Simulation summary

Q: What does r2SCAN give for monoclinic Ti8GaGe2 (space group C2/m, #12)?
A: The plasma frequency is 1.54 eV, the rms Fermi velocity is 1.71 ×10⁵ m/s, the resistivity times mean free path is 40.4 ×10⁻¹⁶ Ω m², the lowest plasma frequency is 0.89 eV, the highest plasma frequency is 1.91 eV and the resistivity times mean free path along best axis is 30.2 ×10⁻¹⁶ Ω m².

Q: What does r2SCAN give for Mg6RhIr (space group Pmm2)?
A: The plasma frequency is 4.81 eV, the rms Fermi velocity is 6.22 ×10⁵ m/s, the resistivity times mean free path is 14.1 ×10⁻¹⁶ Ω m², the lowest plasma frequency is 4.37 eV, the highest plasma frequency is 5.54 eV and the resistivity times mean free path along best axis is 10.7 ×10⁻¹⁶ Ω m².

Q: What does r2SCAN give for monoclinic Y2CuAl2 (space group C2/m, #12)?
A: The plasma frequency is 2.72 eV, the rms Fermi velocity is 3.42 ×10⁵ m/s, the resistivity times mean free path is 23.9 ×10⁻¹⁶ Ω m², the lowest plasma frequency is 2.19 eV, the highest plasma frequency is 3.18 eV and the resistivity times mean free path along best axis is 17.7 ×10⁻¹⁶ Ω m².

Q: What does r2SCAN give for orthorhombic Ti3Ta2MoB4 (space group Amm2, #38)?
A: The plasma frequency is 4.01 eV, the rms Fermi velocity is 3.70 ×10⁵ m/s, the resistivity times mean free path is 11.8 ×10⁻¹⁶ Ω m², the lowest plasma frequency is 3.49 eV, the highest plasma frequency is 4.85 eV and the resistivity times mean free path along best axis is 8.01 ×10⁻¹⁶ Ω m².

Q: What does r2SCAN give for Sr5CaAg2 (space group Immm)?
A: The plasma frequency is 2.73 eV, the rms Fermi velocity is 4.02 ×10⁵ m/s, the resistivity times mean free path is 27.8 ×10⁻¹⁶ Ω m², the lowest plasma frequency is 2.55 eV, the highest plasma frequency is 2.83 eV and the resistivity times mean free path along best axis is 25.7 ×10⁻¹⁶ Ω m².

Task: estimate the r2SCAN result for Pd3Pt3Zn (space group P63/m).
Answer: plasma frequency 3.33 eV, rms Fermi velocity 2.20 ×10⁵ m/s, resistivity times mean free path 12.1 ×10⁻¹⁶ Ω m², lowest plasma frequency 3.06 eV, highest plasma frequency 3.82 eV and resistivity times mean free path along best axis 9.17 ×10⁻¹⁶ Ω m²

Task: estimate the r2SCAN result for monoclinic CaAg2Ga4 (space group C2/m, #12).
Answer: plasma frequency 5.36 eV, rms Fermi velocity 7.74 ×10⁵ m/s, resistivity times mean free path 14.2 ×10⁻¹⁶ Ω m², lowest plasma frequency 4.71 eV, highest plasma frequency 6.26 eV and resistivity times mean free path along best axis 11.4 ×10⁻¹⁶ Ω m²

Q: What does r2SCAN+rVV10 give for monoclinic Mg2In3Bi4 (space group C2/m, #12)?
A: The plasma frequency is 4.50 eV, the rms Fermi velocity is 8.24 ×10⁵ m/s, the resistivity times mean free path is 22.8 ×10⁻¹⁶ Ω m², the lowest plasma frequency is 2.77 eV, the highest plasma frequency is 6.45 eV and the resistivity times mean free path along best axis is 12.6 ×10⁻¹⁶ Ω m².